Computed values

| Compound | Symmetry | Method | Remark | Incompressibility [GPa] |
|---|---|---|---|---|
| LiTaO2 | P63/mmc | PBEsol | - | 171 |
| tetragonal Mo$_4$VRu | P4/mmm, #123 | SevenNet-0 (machine-learned potential) | - | 249 |
| Ba₂RuSnO₆ | P4/mmm | r2SCAN | doubtful | 167 |
| TaZr3CN3 | P4mm | PET-OMat-S (machine-learned potential) | - | 249 |